r²SCAN predicts that K2TlGaSe6 (Cm) has an average distance between Tl and its 2 nearest neighbours of 3.005 Å and an average distance between Ga and its 2 nearest neighbours of 2.780 Å.